Simulation summary

Formula	Space group	Case	Method	Remark	Mass-weighted displacement ΔQ between charge states 0 and -1 [amu^½ Å]	Peak atomic displacement for the 0/-1 charge-state pair [Å]
monoclinic HfO2	P21/c	In on Hf's site next to a vacancy of O, on the O site with 3 Hf neighbours at a mean 2.08 Å, net spin 1 μB at charge 0 and 0 μB at charge -1	DFT (r2SCAN)	one charge is never the lowest (negative U)	6.83	0.61